| Compound | Space group | Case | Method | Remark | Result |
|---|---|---|---|---|---|
| ScIn3N4 | Cm, no. 8 | +2.4% biaxial strain in the (001) plane | PBEsol | doubtful | direction-averaged hole mass mh (harmonic mean) 0.302 m_e |
| InAl3N4 | P3m1, no. 156 | on the lattice of InGa3N4 | r2SCAN | without LO-TO splitting | highest-frequency Γ mode without LO–TO splitting 773 cm-1 |